DFT results

Crystal; System; Theory; Remark; Ru 3d5/2 binding energy (referenced to the Fermi level, calibrated to one measured line) [eV]; ΔBE(Ru 3d5/2) vs. the substrate peak [eV]; Ru 3d5/2 BE shift from the substrate line (initial-state part only) [eV]; Final-state contribution to the Ru 3d5/2 core-level shift relative to the substrate peak [eV]
Ru(0001) with one fcc-bound H atom per top-layer Ru atom; "surface Ru atom (bonded to 2 H and 9 Ru; level with the adsorbate-free surface's top heavy atom; one of 3 alike) beside reacted Hf(NEtMe)4 (turned into C12H33HfN4 (with H from the slab, with no bond to the surface)), coverage 0.63 per nm²"; r²SCAN ΔSCF on r²SCAN+rVV10 geometries; "its lab check passed, but had no case like this; other products may be lower"; 279.72; -0.27; -0.19; -0.08